DFT-PBE run on Ag2Co2AlGaO6 (Pmm2), nonmagnetic calculation finished: calculated electronic band gap = 0.0 eV